{"formula": "La2N2Zn", "sg": "I4/mmm, #139", "xc": "HSE", "V/N [A^3/atom]": 18}